formula & case & method & remark & result \\
\hline
formation of Ru(acac)* and acac* from Ru(acac)2* on Ru(10-11) & acac: acetylacetonate & optB88-vdW//rev-vdW-DF2 & this method puts whole depositions too far uphill; close to its periodic image, so may depend on the cell's size & ΔE_r (each adsorbed species calculated separately) -0.65 eV \\
bare Mo(110) & reaction MoO2Cl2 → MoOCl2* + O* at a full inhibitor layer of hexanethiol (bound by HexSH → C6H13* + S* + ½ H2; 2.6 per nm²), 1.54 nm² cell & r2SCAN+rVV10 & not checked against measurements; other bonds change too; the inhibitors move aside, over an unknown barrier & final-state energy with products adsorbed, relative to reactants at infinite separation -2.66 eV \\